Calculated properties

DFT (r2SCAN) predicts that MnFe2Sn3 [Cmmm] has a real permittivity ε′ at 633 nm of -1.5 and an ε″(633 nm) of 19. DFT (r2SCAN) gives CuMnCr4Se8 [F-43m] (remark: metallic, and in good metals electrons carry most of the heat) a Pugh's ductility index (B/G) of 2.81, a longitudinal wave speed cL of 4.54 km/s, a shear-wave speed cs of 2.23 km/s, an average speed of sound of 2.50 km/s, a θD of 271 K and a minimum lattice thermal conductivity of 0.66 W/m-K. hybrid DFT (HSE06) predicts that K2LaNpS4 [P2/m] has a calculated smallest valence-to-conduction band separation at the same k-point of 1.95 eV. DFT (r2SCAN) gives Ba2Au3Sb [Fmmm] an average net Bader charge per Ba atom of 1.38 e, an average net Bader charge per Au atom of -0.72 e and an average net Bader charge per Sb atom of -0.59 e. DFT (r2SCAN) gives Sc4Zn2GaAl [R-3m] an electric field gradient Vzz at Zn of 0.09 ×10²¹ V/m², a ηQ(Zn) of 0.00, an unsigned quadrupole coupling constant (QCC) of Zn of 0.277 MHz, a position of the highest-frequency peak in the zinc NQR spectrum of 0.083 MHz, an electric field gradient Vzz at Ga of 0.08 ×10²¹ V/m² and a ηQ(Ga) of 0.00. DFT (r2SCAN) predicts that BaCd2(AsO4)2 [R-3] has a splitting of the top two valence bands of 0.00 eV. r2SCAN with spin–orbit coupling gives spinel MgTi2S4 [Fd-3m] a spin contribution to the magnetization of 0.17 T. DFT (r2SCAN) predicts that WMnCo2 [P4/mmm] has an Im ε_inter at ħω = 0.5 eV of 33, an Im ε_inter at ħω = 0.75 eV of 20, an Im ε_inter at ħω = 1 eV of 22, an Im ε_inter at ħω = 1.25 eV of 19, an Im ε_inter at ħω = 1.5 eV of 20 and an Im ε_inter at ħω = 2 eV of 22. r2SCAN+rVV10 predicts that C14H12Cl6Si2 [P-1] has a G-modulus of 4.7 GPa, a Young modulus of 12.2 GPa, a Poisson ratio of 0.30, a mass density of 1.69 g cm⁻³, a B of 10.0 GPa and an AU of 3.1. DFT (r2SCAN) predicts that Li3ScP2 [P-3m1] has a formation enthalpy of -1.07 eV/atom. DFT (r2SCAN) gives TaV2Al [P4/mmm] a net spin moment of 0.00 μ_B/atom. r2SCAN+U predicts that Zn2CrF6 [P21/c] has an average Bader volume per Zn atom of 8.9 Å^3, an average Bader volume per Cr atom of 10.6 Å^3 and an average Bader volume per F atom of 14.1 Å^3.